Simulation summary

Crystal; Symmetry; Case; Method; Remark; Result
cubic Sc4BiAs3; Pm-3m, #221; H_i; r2SCAN+rVV10; -; "binding energy of one added H atom -0.95 eV; volume that one added H atom takes up 2.2 Å³; change of the cell's net moment with one H atom added 0.00 μB"
monoclinic Sc2Ti6C7; C2/m, #12; H_i; revTPSS; in a cell of 30 atoms; "binding energy of one added H atom 1.42 eV; volume that one added H atom takes up -0.3 Å³"
Ba3LaB24; Im-3m; interstitial H; r²SCAN; -; "binding energy of one added H atom -1.55 eV; volume that one added H atom takes up 1.7 Å³; change of the cell's net moment with one H atom added 0.00 μB"
orthorhombic Lu3Co; Pnma, #62; H_i; r²SCAN; -; "binding energy of one added H atom 0.95 eV; volume that one added H atom takes up 2.4 Å³; change of the cell's net moment with one H atom added 0.04 μB"